Simulation summary

r²SCAN+rVV10 run on OH-covered amorphous SiO2 (4.1 nm⁻²), etch step (*O)SiF3 + HF(g) + HF(g) → *OH + HF(g) + SiF4(g) (HF breaking the last Si-O back bond, with a second HF as the proton's relay; once the site has reacted with 2 HF), 1.45 nm² cell, Si site starting with 1.56, 1.57 and 1.57 Å bonds to F and one 1.60 Å bond to O (remark: one patch of a glass that a learned potential made; one site of one small amorphous model; the surface is metastable, as it has a lower form) finished: length of the O–H bond formed in the reaction, in the product geometry = 0.97 angstrom